First-principles data

According to r2SCAN, orthorhombic GeNiY2 (space group No. 38) (elements: metals) has a lowest formation energy of an AB + BA antisite defect pair of 0.29 eV.

At the r2SCAN level, orthorhombic Ag2BaS4Sn (space group No. 23) shows a lowest formation energy of an AB + BA antisite defect pair of 1.19 eV.

At the r2SCAN+rVV10 level, orthorhombic BeNa2Se2 (space group No. 72) shows a lowest formation energy of an AB + BA antisite defect pair of 2.13 eV.

According to r2SCAN+rVV10, suredaite (PbS3Sn) has a lowest formation energy of an AB + BA antisite defect pair of 1.67 eV.

At the r2SCAN+rVV10 level, Ag2AlBSe4 (space group I-4) shows a lowest formation energy of an AB + BA antisite defect pair of 0.28 eV.

According to r2SCAN+rVV10, rhombohedral Ag2Br6Te (space group No. 148) has a lowest formation energy of an AB + BA antisite defect pair of 1.46 eV.

At the r2SCAN level, tetragonal Co2Ge2U (space group No. 139) shows a lowest formation energy of an AB + BA antisite defect pair of 2.42 eV.

According to r2SCAN+rVV10, AgCdInS3 (space group I-42d) (elements: metals) has a lowest formation energy of an AB + BA antisite defect pair of 0.27 eV.